First-principles data

AlVW$_2$O$_8$ [P2/c] | r²SCAN+U | Al a-axis RMS displacement at 298 K 0.058 Å | rms vibrational amplitude of Al in the b direction at 298 K 0.064 Å | root-mean-square displacement of aluminum along the c axis at 298 K 0.062 Å | V a-axis RMS displacement at 298 K 0.054 Å | rms vibrational amplitude of V in the b direction at 298 K 0.056 Å | root-mean-square displacement of vanadium along the c axis at 298 K 0.057 Å